Calculated properties

With r²SCAN, we obtain for Ba<sub>2</sub>CaMg [Imm2, #44] a states at the Fermi level per eV per atom of its element (Ba 5d) of 0.86 and a states at the Fermi level per eV per atom of its element (Ca 3d) of 0.48.
With r²SCAN, we obtain for ScRhPdGa [I-4m2, #119] a states at the Fermi level per eV per atom of its element (Sc 3d) of 0.38, a states at the Fermi level per eV per atom of its element (Rh 4d) of 0.21, a states at the Fermi level per eV per atom of its element (Pd 4d) of 0.11, a states at the Fermi level per eV per atom of its element (Ga 4s) of 0.020 and a states at the Fermi level per eV per atom of its element (Ga 4p) of 0.33.
With r2SCAN+rVV10, we obtain for CuMn5Te8 [F-43m] a states at the Fermi level per eV per atom of its element (Cu 3d) of 0.14, a states at the Fermi level per eV per atom of its element (Mn 3d) of 0.17, a states at the Fermi level per eV per atom of its element (Te 5s) of 0.010 and a states at the Fermi level per eV per atom of its element (Te 5p) of 0.46.
With r²SCAN, we obtain for Y<sub>3</sub>AgZn<sub>8</sub> [R3m, #160] a states at the Fermi level per eV per atom of its element (Y 4d) of 0.97, a states at the Fermi level per eV per atom of its element (Ag 4d) of 0.048 and a states at the Fermi level per eV per atom of its element (Zn 3d) of 0.011.
With r²SCAN, we obtain for LiDySn [P6<sub>3</sub>mc, #186] a states at the Fermi level per eV per atom of its element (Dy 5d) of 0.41, a states at the Fermi level per eV per atom of its element (Sn 5s) of 0.002 and a states at the Fermi level per eV per atom of its element (Sn 5p) of 0.082.
Calculations on NiPd<sub>3</sub>Sb<sub>2</sub> [Ibam, #72] with r²SCAN yield a states at the Fermi level per eV per atom of its element (Ni 3d) of 0.91, a states at the Fermi level per eV per atom of its element (Pd 4d) of 0.40, a states at the Fermi level per eV per atom of its element (Sb 5s) of 0.081 and a states at the Fermi level per eV per atom of its element (Sb 5p) of 0.66.
With r²SCAN, we obtain for Sr3Pd6Sb5 [Pmmn] a states at the Fermi level per eV per atom of its element (Sr 4d) of 0.33, a states at the Fermi level per eV per atom of its element (Pd 4d) of 0.29, a states at the Fermi level per eV per atom of its element (Sb 5s) of 0.022 and a states at the Fermi level per eV per atom of its element (Sb 5p) of 0.49.
With r²SCAN, we obtain for Ca<sub>2</sub>Pt<sub>3</sub>AuZn<sub>4</sub> [P-4m2, #115] a states at the Fermi level per eV per atom of its element (Ca 3d) of 0.29, a states at the Fermi level per eV per atom of its element (Pt 5d) of 0.16, a states at the Fermi level per eV per atom of its element (Au 5d) of 0.059 and a states at the Fermi level per eV per atom of its element (Zn 3d) of 0.009.
With r²SCAN, we obtain for Ti<sub>5</sub>Pt<sub>6</sub>Zn [Immm, #71] a states at the Fermi level per eV per atom of its element (Ti 3d) of 1.03, a states at the Fermi level per eV per atom of its element (Pt 5d) of 0.27 and a states at the Fermi level per eV per atom of its element (Zn 3d) of 0.017.
With r2SCAN+rVV10, we obtain for SrMgN [Cmcm] a states at the Fermi level per eV per atom of its element (Sr 4d) of 0.55 and a states at the Fermi level per eV per atom of its element (N 2p) of 0.078.
Calculations on LaMn2Si [R3m] with r²SCAN yield a states at the Fermi level per eV per atom of its element (La 5d) of 0.36, a states at the Fermi level per eV per atom of its element (La 4f) of 0.082, a states at the Fermi level per eV per atom of its element (Mn 3d) of 0.59 and a states at the Fermi level per eV per atom of its element (Si 3p) of 0.079.
With r2SCAN+rVV10, we obtain for Sc<sub>6</sub>Bi<sub>3</sub>Sb<sub>2</sub>Te [C2/m, #12] a states at the Fermi level per eV per atom of its element (Te 5p) of 0.051.